Calculated properties

Task: estimate the HISS result for a (V_N + 2F) defect near the interface of SiO2 with the GaN(1-100) substrate (0.5 Å into the GaN from interface 1) (remark: one site in one model; its depth differs with its charge; the same calculation in HSE06 missed its lab check).
Answer: +1/-1 CTL relative to the GaN VBM 3.33 eV

Q: What does DFT-PBEsol give for randomly placed Ta atoms on Ti sites in TiN (space group Fm-3m) (12.0 per 100 lattice sites, or 24% of the Ti sites)?
A: The mass per unit volume is 8.08 g/cc and the volumetric strain with respect to the ideal crystal with an equal number of sites (error bar of at least 0.5 percentage points) is 3.3 %.

Task: estimate the DFT-HSE06 result for interstitial O near the interface of HfO2 on Si(001) (0.5 Å into the Si from interface 2, the lower (001) face of Si against HfO2, bonded to 2 Si at charge 0) (remark: one site in one model; shallow levels aren't counted).
Answer: charge state of lowest formation energy over the whole Si band gap 0.00 e

Task: estimate the r2SCAN+rVV10 result for CO adsorption on fluorinated monoclinic ZrO2(001), bridging F coverage 7.5 nm⁻² (coverage 0.93 per nm², intact).
Answer: substrate deformation energy E_def,sub 0.07 eV, deformation energy of the adsorbate 0.00 eV, interaction term of the adsorption energy, with adsorbate and surface in their deformed geometries -0.64 eV, nonlocal dispersion contribution to the adsorption energy -0.13 eV, ΔZPE_ads 0.05 eV and ω_max of the adsorbate (harmonic) 2242 cm-1

Task: estimate the TASK result for an As dangling bond (backed by two Ga and one In) with added Cl near the interface of Al2O3 on In0.5Ga0.5As(110) (1.0 Å into the In0.5Ga0.5As from interface 2, the lower (110) face of In0.5Ga0.5As against Al2O3) (remark: one site in one model; one charge is only metastable; a lower structure may be missing; the passivant also bonds to other atoms; the passivant doesn't stay bonded at the defect; the defect moves or rebonds away from this site; a nearby site is lower; a lower state of another sort isn't counted; the same calculation in HSE06 missed its lab check).
Answer: 0/-1 CTL relative to the In0.5Ga0.5As VBM 0.86 eV

Q: What does HISS give for interstitial H near the interface of Si2N2O on Si(001) (2.7 Å into the Si from interface 1, bonded to 1 N at charge +1, bonded to 1 Si at charge -1) (remark: one site in one model; shallow levels aren't counted; its depth differs with its charge)?
A: The equilibrium trap charge state with E_F at E_v of Si is 1 e and the q(E_F = E_C), Si is -1 e.

Q: What does DD-PBE0 on HSE06 geometries give for a substitutional tin dopant next to a substitutional tellurium dopant (SnSi–TeSi) in diamond cubic Si (space group Fd-3m) (charge +1, spin 1/2, about C3v symmetry, nucleus: Sn with 3 Si at 2.51 to 2.52 Å and 1 Te at 2.83 Å, part of the defect, 4.35 Å from the atom with the most spin) (remark: probably depends on the cell's size)?
A: The spin-up minus spin-down electron count in the atom's Voronoi cell is 0.038 electrons.

Task: estimate the optB86b-vdW on r2SCAN geometries result for vacancy-mediated gold diffusion in MoC (space group P-6m2) (on Mo's site, paired with a vacancy of Mo) (remark: not checked against measurements).
Answer: vacancy–solute binding energy, positive for attraction 1.06 eV

Q: What does DFT-r2SCAN give for an O atom (bonded to 4 Zn; 3.72 Å from the defect) at an O vacancy (charge 0; the missing O was bonded to 1 Ga and 2 Zn; nearest metals Ga at 1.5 Å, Zn at 1.5 Å, Zn at 2.2 Å, Zn at 3.2 Å and Zn at 3.6 Å) in amorphous gallium-zinc oxide (1:5 Ga:Zn) (remark: not checked against measurements; a learned potential made the glass; with the core hole its sign may differ)?
A: The initial-state O 1s core-level binding energy shift relative to the O average in the defect-free film is -0.08 eV and the O 1s binding energy shift in the initial-state approximation, relative to the same atom without the defect is -0.03 eV.

Q: What does LC-ωPBE-D3(BJ)/SMD//B3LYP-D4 give for the aqueous Si-Si cleavage reaction between HF and the SiF3-SiH(SiH3)2 cluster model of silicon (3 further explicit waters, etchant at 1 mol/L, an alternative to the lowest path found, associative path) (remark: this method missed its lab check)?
A: The Gibbs energy of activation at 25 °C taken as the largest increase from the reactants or any preceding minimum is 108.0 kJ/mol.

Q: What does r2SCAN ΔSCF on r2SCAN+rVV10 geometries give for a C atom (in a molecule with no bond to the surface; bonded to 3 H and N; one of 3 alike) of intact adsorbed AlH3(NMe3) on (101)-oriented α-cristobalite SiO2 with a single-silanol surface concentration of 4.9 × 10¹⁴ cm⁻² (coverage 0.61 per nm²) (remark: its lab check passed, but had no case like this)?
A: The binding energy E_b of the carbon 1s level with respect to the vacuum level of the surface without adsorbates (calibrated to one measured line) is 292.11 eV.

Q: What does PBE0-D3(BJ)//ωB97X-D3(BJ) give for the gas-phase abstraction Si(CH3)3(N(CH3)2) + O → Si(CH2)(CH3)2(N(CH3)2) + OH?
A: The heat of reaction ΔH at 298 K is -12.7 kJ/mol.

Q: What does RPBE on r2SCAN geometries give for vacancy-mediated tin diffusion in Ta2C (space group P-3m1) (on Ta's site, paired with a vacancy of Ta) (remark: not checked against measurements)?
A: The vacancy–solute binding energy, positive for attraction is 1.38 eV.

Q: What does r2SCAN+rVV10 give for SiH2I2 on a fluorinated bixbyite In2O3(111) slab with 3.4 F in bridging sites per nm² (coverage 0.56 per nm², intact) (remark: not checked against measurements; partly dissociated, with a bond stretched by over 18%; at best metastable, as a reacted form is lower in r2SCAN+rVV10; a bond of the surface opens)?
A: The adsorption energy, negative when adsorption is favourable is -1.91 eV.

Task: estimate the ωB97X-D3(BJ) result for the homogeneous gas-phase protolytic reaction between TiH(CH3)Cl2 and H2 producing TiH2(CH3)Cl and HCl.
Answer: entropy change of the reaction at 298 K and 1 bar 28.4 J/(mol K) and ΔZPE of reaction 1.6 kJ/mol

Q: What does DFT-r2SCAN give for an O atom (bonded to 1 In and 2 Ga; 3.94 Å from the defect) at an O vacancy holding one H (charge +1; as H on metal; the missing O was bonded to 1 In and 2 Ga; nearest metals Ga at 1.9 Å, Ga at 2.2 Å, In at 2.8 Å, In at 3.4 Å and In at 3.5 Å) in amorphous mixed oxide of indium, gallium and zinc in the atomic proportions 3:1:1 (remark: such values missed their lab check; a learned potential made the glass)?
A: The ¹⁷O quadrupolar coupling constant C_Q is 3.97 MHz and the η (EFG) is 0.85.